1. Cr2CoB2 (chromium cobalt boride) (No. 127): PBEsol+DMFT largest long-lived d-shell local moment in the paramagnetic state 0.536 μ_B, largest unscreened (instantaneous) d-shell local moment 1.950 μ_B
2. ordered ZnAs0.25P1.75 (No. 1): DFT-PBEsol formation energy -0.21 eV atom⁻¹
3. intermetallic Pd5Ag2 (110) (No. 15), 9.0 Å film: DFT-r2SCAN average nearest-neighbor distance 2.713 Å, film thickness measured between the outermost atomic centers 8.262 Å, minimum interatomic distance 2.636 Å
4. α-tungsten carbide, substitutional zirconium impurity at the tungsten site (ZrW), 1 in 18: optB88-vdW (remark: doubtful: it includes the strain energy of another functional's geometry) energy of substitution 0.94 eV